{"compound": "TaSiGe2", "space_group": "P-4m2", "method": "SCAN", "remark": "doubtful: it includes the strain energy of another functional's geometry", "enthalpy of mixing ΔH_mix from the F-43m end members SiGe and TaGe [meV per atom]": 170.3}